DFT results

HfSiO4 in I41/amd, tetragonal, (110) slab, 4.7 Å slab
functional: DFT-PBE
average nearest-neighbor distance: 1.745 Å
slab thickness d between the centres of the outermost atoms: 4.281 Å
shortest interatomic distance: 1.657 Å

In2Ga4ScAlO12 in P1, triclinic
functional: DFT-PBEsol
V/N: 11.2 Å3/atom

Sm2O2Te in I4/mmm, tetragonal, (101) slab, 7.5 Å slab
functional: PET-OMat-S (machine-learned potential)
γ_surf: 0.82 J m-2

AlGaN2 in P3m1, (11-20) surface, 7.9 Å film
functional: DFT-PBE
γ_surf: 1.91 J m-2

ordered BeBr1.5Cl0.5 in Cm, monoclinic
functional: r²SCAN+D3(BJ)
average bond length from Cl to its 2 closest atoms: 2.025 Å
average bond length from Br to its 2 closest atoms: 2.189 Å

zinc-blende AgBr
functional: DFT-PBEsol
a: 6.138 Å
crystal density: 5.394 g/cm3
average nearest-neighbor distance: 2.658 Å
average bond length from Ag to its 4 closest atoms: 2.658 Å
measured: AgBr (bromyrite, Fm-3m): density = 6.473 g/cm³ (298 K)

4H-Ge, neutral point defect Ge_{i}, 32-atom supercell, elemental reference states
functional: DFT-PBE
remark: doubtful
formation energy E_f: 2.52 eV

Co3NiGeSi3 in R3, rhombohedral, point defect Cu_{Ge}, 1 out of 4
functional: DFT-PBEsol
a: 6.243 Å
unit-cell edge length c: 7.782 Å
mean dopant–neighbour distance over the 13 closest atoms: 2.548 Å
change in average atomic volume: -0.553 %

Ga3BP3Sb in P3m1, trigonal, neutral point defect V_{B}, 32-atom supercell, elemental reference states
functional: PET-MAD-S 1.6 (machine-learned potential)
formation energy E_f: -1.48 eV

rutile MoO2 in P42/mnm, (100) surface, 9.3 Å film
functional: DFT-PBE
γ_surf: 1.31 J m-2

In2Ga4P3As3 in P1, Al substituting for In (next to 1 As and 3 P), 1 in 6
functional: DFT (r2SCAN)
a: 6.945 Å
b-axis lattice constant: 6.955 Å
unit-cell edge length c: 6.963 Å
mean dopant–neighbour distance over the 4 closest atoms: 2.436 Å
change in average atomic volume: -1.198 %

SnGeSi in P3m1, neutral O interstitial, 24-atom cell
functional: DFT (LDA)
remark: doubtful
density of states N(E) averaged over approximately EF ± 0.4 eV: 0.059 states/eV per atom

SnSi2Ge3 in P3m1, trigonal, (11-20) slab, hydrogen-terminated film, 8.0 Å thick
functional: DFT-PBEsol
calculated direct gap Eg,dir: 1.091 eV

ordered Mg0.25Cd0.25Zn0.5O in Cm, monoclinic
functional: MACE-MPA-0 (machine-learned potential)
isotropic shear modulus μ (Hill approximation): 31.70 GPa
Hill Young's modulus EH: 86.51 GPa

Sr3As4 in Fdd2, (010) surface, 4.4 Å film
functional: HSE06@PBE
IP: 3.76 eV

ordered Na0.25Li0.75H in Pm-3m, cubic, neutral point defect V_{Li}, supercell size: 32 atoms
functional: DFT (r2SCAN)
remark: doubtful: the moment doesn't fit the electron count, so bands are partly filled on this k-mesh
net μ_spin per cell: 0.891 Bohr magnetons
largest atomic spin magnetic moment: 0.066 Bohr magnetons